DFT results

Calculations on the H interstitial near the SiO₂/Si(001) interface (model 2) (bonded to 2 Si (charge +1) or 1 Si (charge -1), 0.4 Å into Si from interface 2) with HSE06 (remark: one site in one model; a metastable level; its depth differs with its charge; this method missed its lab check; includes rebonding) yield a vertical transition level relative to the Si valence band maximum, q = 0 → +1 of -0.09 eV, an E(q = +1, geometry of q = 0) − E(q = +1, relaxed geometry) of 1.02 eV and a mass-weighted atomic displacement on charge capture or emission, ΔQ (+1/0) of 6.1 amu^½ Å.
With HSE06, we obtain for a Si dangling bond (two Si and one O back bonds) near the interface of La-doped HfO₂/SiO₂/Si(001) (0.4 Å into the silicon from its lower (001) interface with SiO₂ (interface 4)) (remark: one site in one model; this method failed its lab check) a vertical transition level relative to the Si valence band maximum, q = +1 → 0 of 0.71 eV, an E(q = 0, geometry of q = +1) − E(q = 0, relaxed geometry) of 0.46 eV and a mass-weighted atomic displacement on charge capture or emission, ΔQ (+1/0) of 3.4 amu^½ Å.
Calculations on an interstitial H atom near the interface of a Si₄O₅N₂ layer on Si(001) (0.1 Å from interface 1 into the Si, q = +1: bonded to 1 N, q = -1: bonded to 1 Si) with HSE06 (remark: one site in one model; one charge is only metastable; this method missed its lab check; includes rebonding) yield a vertical transition level relative to the Si valence band maximum, q = 0 → +1 of 0.61 eV, an E(q = +1, geometry of q = 0) − E(q = +1, relaxed geometry) of 0.79 eV and a mass-weighted atomic displacement on charge capture or emission, ΔQ (+1/0) of 6.1 amu^½ Å.
With HSE06, we obtain for a silicon monovacancy near the interface of HfO₂ with the (001) face of silicon (3.1 Å into the silicon beneath its HfO₂-covered top (001) surface (interface 1), position bonded to 4 Si) (remark: one site in one model; includes a wider rearrangement of the stack; the carrier is trapped on other atoms nearby; this method missed its lab check; includes rebonding) a vertical transition level relative to the Si valence band maximum, q = 0 → +1 of 0.44 eV, an E(q = +1, geometry of q = 0) − E(q = +1, relaxed geometry) of 0.33 eV and a mass-weighted atomic displacement on charge capture or emission, ΔQ (+1/0) of 8.6 amu^½ Å.
With HSE06, we obtain for an O vacancy near the interface of Hf0.5Zr0.5O2/SiO2 on Si(001) (2.2 Å into the amorphous SiO2 from interface 1, the upper (001) face of Si against SiO2, at a site bonded to 2 Si) (remark: one site in one model; one charge is only metastable; not converged with the cell's size; this method missed its lab check; includes rebonding) a vertical transition level relative to the Si valence band maximum, q = +2 → +1 of 1.34 eV, an E(q = +1, geometry of q = +2) − E(q = +1, relaxed geometry) of 2.30 eV and a mass-weighted atomic displacement on charge capture or emission, ΔQ (+2/+1) of 18.8 amu^½ Å.